Calculated properties

rev-vdW-DF2 predicts that H₂O₂ on Cl/Ir(111) at an Cl precoverage of 7.8 atoms/nm² (1.03 nm² cell) (remark: the layer rearranges into a higher form than its reference, and a lower one may exist; the search may have missed a lower arrangement of the layer) has a net adsorbate charge (Bader partitioning of the electron density) of 0.05 e, an adsorbate-induced work function change of -0.18 eV and a highest-frequency harmonic mode of the adsorbate of 3164 cm⁻¹.
rev-vdW-DF2 gives cyclo[C(CH2CH3)CH2CH2CHCH] adsorbed on Al-terminated NiAl(100) a net adsorbate charge (Bader partitioning of the electron density) of -2.09 e, a work-function difference between the surface with and without the adsorbate, one adsorbate per 1.0 nm² of -0.23 eV and a highest-frequency harmonic mode of the adsorbate of 3001 cm⁻¹.
rev-vdW-DF2 gives NbF₅ on NbSi₂(10-12) with Si termination and an Cl precoverage of 7.8 per nm² (1.53 nm² cell) (remark: the surface itself rearranges; the layer rearranges into a lower form than its reference; the layer has a lower arrangement that the search missed) a net adsorbate charge (Bader partitioning of the electron density) of -0.12 e, an adsorbate-induced work function change of 0.32 eV and a highest-frequency harmonic mode of the adsorbate of 698 cm⁻¹.
rev-vdW-DF2 predicts that RuOF₄ on NH-precovered Ru(0001) (7.9 NH/nm²) (1.02 nm² cell) (remark: the layer rearranges into a higher form than its reference, and a lower one may exist) has a net adsorbate charge (Bader partitioning of the electron density) of -1.89 e, an adsorbate-induced work function change of 1.56 eV and a highest-frequency harmonic mode of the adsorbate of 561 cm⁻¹.